| compound | space group | system | functional | average nearest-neighbor distance ⟨dNN⟩ [Å] | film thickness t from the outermost nuclear positions [Å] | shortest nearest-neighbor distance [Å] |
|---|---|---|---|---|---|---|
| MnP-type NiSi | Pnma | (100) surface, 13.0 Å film | DFT (PBE) | 2.287 | 12.09 | 2.242 |